DFT results

C$_{12}$H$_{4}$I$_{4}$O$_{2}$S$_{4}$ (P-1, no. 2), at 3 GPa
functional: rVV10
lowest optical phonon at the zone centre (negative if imaginary): 47.85 cm⁻¹

ScNi$_{2}$ (Fd-3m, no. 227), at 2.5 GPa
functional: AM05
lowest optical phonon at the zone centre (negative if imaginary): 127.7 cm⁻¹

Cd3Be2Se5 (Imm2)
functional: PET-OMAD-S (machine-learned potential)
lowest optical phonon at the zone centre (negative if imaginary): 38.55 cm⁻¹

PdCoPt$_{4}$ (Pmmm, no. 47)
functional: EAM (force field)
lowest optical phonon at the zone centre (negative if imaginary): 52.82 cm⁻¹

ZrPd$_{2}$Al (P6$_{3}$/mmc, no. 194)
functional: PET-OMAD-S (machine-learned potential)
lowest optical phonon at the zone centre (negative if imaginary): 81.55 cm⁻¹

Hf$_{2}$Sn (P6$_{3}$/mmc, no. 194)
functional: hybrid DFT (HSE06)
lowest optical phonon at the zone centre (negative if imaginary): 65.08 cm⁻¹

PbHgSe$_{2}$ (R-3m, no. 166)
functional: PET-OMAD-S (machine-learned potential)
lowest optical phonon at the zone centre (negative if imaginary): 49.32 cm⁻¹

ZrCoGa2 (Cmcm)
functional: PET-OMat-S (machine-learned potential)
lowest optical phonon at the zone centre (negative if imaginary): 95.83 cm⁻¹

V$_{5}$RhZn$_{2}$ (P-4m2, no. 115)
functional: MACE-MPA-0 (machine-learned potential)
lowest optical phonon at the zone centre (negative if imaginary): 80.32 cm⁻¹

Cd$_{2}$GeSiP$_{4}$ (I-4, no. 82)
functional: SevenNet-l3i5 (machine-learned potential)
lowest optical phonon at the zone centre (negative if imaginary): 62.71 cm⁻¹

C$_{2}$Cl$_{4}$N$_{3}$P (Cmcm, no. 63), at 6 GPa
functional: HSE06+D3(BJ)
lowest optical phonon at the zone centre (negative if imaginary): 45.22 cm⁻¹

MgNb$_{2}$Pt$_{9}$ (P4/mmm, no. 123)
functional: SevenNet-l3i5 (machine-learned potential)
lowest optical phonon at the zone centre (negative if imaginary): 46.80 cm⁻¹

LaMo$_{2}$Si$_{2}$C (P4/mmm, no. 123)
functional: MACE-MPA-0 (machine-learned potential)
lowest optical phonon at the zone centre (negative if imaginary): 103.3 cm⁻¹

HfTi$_{2}$B$_{4}$ (Immm, no. 71)
functional: hybrid DFT (HSE06)
lowest optical phonon at the zone centre (negative if imaginary): 214.4 cm⁻¹

C5H4N2O3S2 (P-1), at 1 GPa
functional: rVV10
lowest optical phonon at the zone centre (negative if imaginary): 68.71 cm⁻¹

SrOsF$_{6}$ (R-3, no. 148)
functional: DFT (PBEsol)
lowest optical phonon at the zone centre (negative if imaginary): 75.69 cm⁻¹

HfTa$_{7}$ (P4/mmm, no. 123)
functional: MACE-MPA-0 (machine-learned potential)
lowest optical phonon at the zone centre (negative if imaginary): 52.82 cm⁻¹

CaPbSeS (P4mm, no. 99)
functional: DFT (PBEsol)
lowest optical phonon at the zone centre (negative if imaginary): 33.58 cm⁻¹

Co$_{2}$NiSn (P4/mmm, no. 123)
functional: DFT (PBEsol)
lowest optical phonon at the zone centre (negative if imaginary): 110.9 cm⁻¹

TiNi6Pb (P4/mmm)
functional: DFT (PBEsol)
lowest optical phonon at the zone centre (negative if imaginary): 97.66 cm⁻¹

AlB2-type uranium disilicide, (10-10)-plane biaxial strain: +1%
functional: DFT (r2SCAN)
lowest optical phonon at the zone centre (negative if imaginary): 56.38 cm⁻¹

Hf$_{4}$VMoN$_{4}$ (Cm, no. 8)
functional: MACE-MPA-0 (machine-learned potential)
lowest optical phonon at the zone centre (negative if imaginary): 96.21 cm⁻¹

ZrRuCoGa (F-43m, no. 216)
functional: DFT (PBEsol)
lowest optical phonon at the zone centre (negative if imaginary): 193.3 cm⁻¹

GeSeTe, atomically thin sheet, biaxial strain ε$_{∥}$ = -1%
functional: SevenNet-0 (machine-learned potential)
lowest optical phonon at the zone centre (negative if imaginary): 59.06 cm⁻¹

BaCu2TiS4 (I222)
functional: N12
lowest optical phonon at the zone centre (negative if imaginary): -37.30 cm⁻¹

Pt$_{4}$In$_{3}$Al (I4/mmm, no. 139)
functional: DFT (r2SCAN)
lowest optical phonon at the zone centre (negative if imaginary): 23.96 cm⁻¹

MgPb$_{3}$SnSe$_{5}$ (R3m, no. 160)
functional: MACE-MPA-0 (machine-learned potential)
lowest optical phonon at the zone centre (negative if imaginary): 30.30 cm⁻¹

Be$_{3}$HgS$_{4}$ (P-43m, no. 215)
functional: PBE0
lowest optical phonon at the zone centre (negative if imaginary): 91.26 cm⁻¹

C2H5Cl (P21/c)
functional: r²SCAN+D3(BJ)
remark: doubtful
lowest optical phonon at the zone centre (negative if imaginary): 16.58 cm⁻¹

CoFeBi$_{2}$O$_{8}$ (Cmmm, no. 65)
functional: SevenNet-l3i5 (machine-learned potential)
lowest optical phonon at the zone centre (negative if imaginary): 63.01 cm⁻¹

Pd$_{6}$In (R-3, no. 148)
functional: PET-OMat-S (machine-learned potential)
lowest optical phonon at the zone centre (negative if imaginary): 44.52 cm⁻¹

rutile magnesium fluoride, (001)-plane biaxial strain: -2%
functional: DFT (r2SCAN)
lowest optical phonon at the zone centre (negative if imaginary): 61.01 cm⁻¹